Relaxed structures from a DFT study of these cases:
- Nb in place of one Al atom in the top plane of the Al/Ru-terminated RuAl(110) surface
- Nb in place of one Al atom 2.1 Å below the Al/Ru-terminated RuAl(110) surface
- Nb in place of one Al atom 4.2 Å below the Al/Ru-terminated RuAl(110) surface

They can include metastable forms, forms that only their symmetry keeps from distorting, and reference structures, such as a clean host or a free molecule. Many lattices were held, and may come from another functional. Learned potentials proposed many of the starting structures, and made any amorphous part.

A slab (35 Al, 1 Nb and 36 Ru atoms), relaxed in rev-vdW-DF2 with the first 24 atoms held:
72
Lattice="8.9748 0 0 -2.9916 8.4615 0 0 0 24.1" pbc="T T F"
Ru 4.487 0 5.5
Al 1.994 0.705 5.5
Ru -0.499 1.41 5.5
Al 5.983 2.115 5.5
Ru 3.49 2.821 5.5
Al 0.997 3.526 5.5
Ru -1.496 4.231 5.5
Al 4.986 4.936 5.5
Ru 2.493 5.641 5.5
Al 0 6.346 5.5
Ru -2.493 7.051 5.5
Al 3.989 7.756 5.5
Al 0 0 7.615
Ru 6.482 0.705 7.615
Al 3.989 1.41 7.615
Ru 1.496 2.115 7.615
Al -0.997 2.821 7.615
Ru 5.485 3.526 7.615
Al 2.992 4.231 7.615
Ru 0.499 4.936 7.615
Al -1.994 5.641 7.615
Ru 4.487 6.346 7.615
Al 1.994 7.051 7.615
Ru -0.499 7.756 7.615
Al 1.995 0.703 9.709
Ru -0.498 1.409 9.723
Al 5.985 2.114 9.712
Ru 3.491 2.82 9.717
Al 0.996 3.527 9.712
Ru -1.496 4.232 9.723
Al 4.986 4.938 9.709
Ru 2.492 5.642 9.726
Al 0.001 6.347 9.716
Ru -2.492 7.051 9.722
Al 3.989 7.756 9.716
Ru 1.498 8.46 9.726
Ru 6.476 0.704 11.837
Al 3.988 1.43 11.83
Ru 1.494 2.107 11.823
Al -0.996 2.82 11.84
Ru 5.489 3.534 11.823
Al 2.995 4.211 11.83
Ru 0.507 4.937 11.837
Al -1.988 5.649 11.84
Ru 4.483 6.336 11.837
Al 1.996 7.051 11.846
Ru -0.491 7.767 11.838
Al 5.98 8.454 11.84
Al 1.989 0.719 13.931
Ru 8.471 1.404 13.945
Al 5.98 2.133 13.92
Al 1.005 3.508 13.92
Ru -1.486 4.237 13.944
Al 4.996 4.921 13.931
Al -0.005 6.346 13.934
Al 3.999 7.756 13.933
Ru 4.49 0.003 13.969
Ru 3.493 2.82 13.963
Ru 2.496 5.638 13.969
Ru -2.49 7.051 13.953
Ru 6.457 0.731 16.041
Ru 1.493 2.121 16.046
Ru 5.494 3.519 16.046
Ru 0.53 4.909 16.041
Ru 4.5 6.321 16.041
Ru -0.506 7.78 16.041
Al 8.951 0.008 16.065
Al 3.972 1.431 16.127
Al -0.994 2.82 16.057
Al 3.015 4.209 16.127
Al -1.965 5.632 16.065
Nb 1.997 7.051 16.093

A slab (35 Al, 1 Nb and 36 Ru atoms), relaxed in rev-vdW-DF2 with the first 24 atoms held:
72
Lattice="8.9748 0 0 -2.9916 8.4615 0 0 0 24.1" pbc="T T F"
Ru 4.487 0 5.5
Al 1.994 0.705 5.5
Ru -0.499 1.41 5.5
Al 5.983 2.115 5.5
Ru 3.49 2.821 5.5
Al 0.997 3.526 5.5
Ru -1.496 4.231 5.5
Al 4.986 4.936 5.5
Ru 2.493 5.641 5.5
Al 0 6.346 5.5
Ru -2.493 7.051 5.5
Al 3.989 7.756 5.5
Al 0 0 7.615
Ru 6.482 0.705 7.615
Al 3.989 1.41 7.615
Ru 1.496 2.115 7.615
Al -0.997 2.821 7.615
Ru 5.485 3.526 7.615
Al 2.992 4.231 7.615
Ru 0.499 4.936 7.615
Al -1.994 5.641 7.615
Ru 4.487 6.346 7.615
Al 1.994 7.051 7.615
Ru -0.499 7.756 7.615
Ru 4.489 -0.001 9.727
Al 1.997 0.704 9.713
Ru -0.499 1.41 9.725
Al 5.98 2.125 9.701
Ru 3.489 2.821 9.723
Al 0.997 3.526 9.713
Ru -1.495 4.231 9.723
Al 4.989 4.927 9.701
Ru 2.493 5.642 9.725
Al -0.003 6.348 9.713
Ru 6.48 7.052 9.727
Al 3.989 7.757 9.709
Al 0.002 0.001 11.842
Ru 6.475 0.724 11.814
Al 3.978 1.415 11.84
Ru 1.489 2.115 11.835
Al -0.994 2.831 11.839
Ru 5.485 3.526 11.845
Al 2.989 4.221 11.84
Ru 0.506 4.937 11.835
Al -1.983 5.636 11.84
Ru 4.495 6.329 11.814
Al 1.993 7.051 11.842
Ru -0.498 7.757 11.842
Al 1.982 0.724 13.94
Al 5.981 2.11 13.949
Ru 3.498 2.826 13.949
Al 0.997 3.526 13.947
Ru 7.472 4.226 13.95
Al 4.989 4.943 13.949
Al 0.014 6.328 13.94
Ru 4.451 0.002 13.959
Ru -0.482 1.436 13.962
Ru 2.477 5.616 13.962
Ru -2.456 7.05 13.959
Nb 3.989 7.757 14.009
Ru 1.482 2.102 16.048
Ru 5.486 3.527 16.02
Ru 0.515 4.951 16.048
Ru -0.497 7.758 16.031
Ru 6.472 0.75 16.114
Al 3.97 1.424 16.074
Al -0.988 2.852 16.086
Al 2.984 4.2 16.086
Al -1.973 5.63 16.075
Ru 4.5 6.303 16.114
Al 2.002 7.062 16.124
Al 5.978 8.452 16.124

A slab (35 Al, 1 Nb and 36 Ru atoms), relaxed in rev-vdW-DF2 with the first 24 atoms held:
72
Lattice="8.9748 0 0 -2.9916 8.4615 0 0 0 24.1" pbc="T T F"
Ru 4.487 0 5.5
Al 1.994 0.705 5.5
Ru -0.499 1.41 5.5
Al 5.983 2.115 5.5
Ru 3.49 2.821 5.5
Al 0.997 3.526 5.5
Ru -1.496 4.231 5.5
Al 4.986 4.936 5.5
Ru 2.493 5.641 5.5
Al 0 6.346 5.5
Ru -2.493 7.051 5.5
Al 3.989 7.756 5.5
Al 0 0 7.615
Ru 6.482 0.705 7.615
Al 3.989 1.41 7.615
Ru 1.496 2.115 7.615
Al -0.997 2.821 7.615
Ru 5.485 3.526 7.615
Al 2.992 4.231 7.615
Ru 0.499 4.936 7.615
Al -1.994 5.641 7.615
Ru 4.487 6.346 7.615
Al 1.994 7.051 7.615
Ru -0.499 7.756 7.615
Ru 4.487 0 9.733
Al 1.991 0.694 9.714
Ru -0.493 1.411 9.73
Al 5.995 2.109 9.714
Ru 3.499 2.798 9.704
Al 0.994 3.524 9.716
Ru -1.495 4.23 9.737
Al 4.99 4.937 9.716
Ru 2.484 5.663 9.704
Al -0.011 6.351 9.714
Ru 6.477 7.05 9.73
Al 3.992 7.767 9.713
Ru 6.483 0.703 11.849
Ru -0.498 7.756 11.849
Al 3.997 1.401 11.863
Ru 1.486 2.083 11.851
Al -0.98 2.806 11.855
Ru 5.522 3.513 11.85
Nb 2.992 4.23 11.854
Ru 0.462 4.947 11.85
Al 6.965 5.654 11.855
Ru 4.499 6.377 11.851
Al 1.988 7.058 11.863
Al -2.991 8.46 11.855
Al 1.995 0.687 13.97
Ru -0.489 1.409 13.961
Al 5.998 2.105 13.967
Ru 3.499 2.798 13.996
Al 0.99 3.523 13.968
Ru -1.495 4.229 13.955
Al 4.996 4.935 13.969
Ru 2.487 5.66 13.997
Al -0.012 6.353 13.967
Ru 6.475 7.048 13.961
Al 3.991 7.77 13.97
Ru 1.497 8.46 13.975
Ru 6.485 0.71 16.071
Al 3.991 1.389 16.124
Ru 1.501 2.117 16.059
Al -0.997 2.825 16.068
Ru 5.478 3.517 16.063
Al 2.994 4.228 16.109
Ru 0.51 4.94 16.064
Al -1.99 5.633 16.068
Ru 4.486 6.34 16.06
Al 1.996 7.069 16.124
Ru -0.498 7.748 16.071
Al -2.99 8.459 16.075
